Simulation summary

1. Zn4SeS3 (P-43m), C on S's site, an ordered alloy: r2SCAN (remark: this charge state isn't settled) distance from the C atom to its nearest neighbour, S (charge +2) 1.72 Å, displacement of the C atom from the lattice site (charge +2) 1.20 Å